First-principles data

1. SnPt3Se8 (C2/m, no. 12): optB88-vdW calculated band gap 0.00 eV
2. K3Rb2AuO2Te (P-4m2, no. 115): LDA calculated band gap 1.25 eV